Simulation summary

low-density a-InGaZnO4 (ρ = 4.75 g/cm³), Ga atom (bonded to 4 O; 3.05 Å from the defect) at an O vacancy holding one H (charge +1; as H on metal; the missing O was bonded to 2 Ga and 1 Zn; nearest metals Zn at 2.0 Å, Ga at 2.5 Å, Ga at 3.3 Å, In at 3.6 Å and In at 3.7 Å) by r2SCAN meta-GGA (remark: such values missed their lab check; a learned potential made the glass; includes a lasting rearrangement of the glass) => quadrupole coupling C_Q of ⁷¹Ga -9.7 MHz, field-gradient asymmetry η 0.69